First-principles data

| Crystal | Space group | System | Method | Workfunction [eV] |
|---|---|---|---|---|
| Ti₂NiAl₃ | - | (101̄0) slab, about 9 Å thick (on the ordered crystal's own axes), with Cu for the outermost Al | PBEsol | 3.99 |
| (100)-oriented tetragonal MgLaPd₂Al surface | P4/nmm, #129 | 8.5 Å film | r2SCAN | 3.62 |
| Pt2Te | P63/mmc | (0001) surface, 13.0 Å film | HSE06 | 4.98 |
| FeSn | - | (10-11) film, about 8 Å thick, with Pb for the outermost Sn | PBEsol | 4.19 |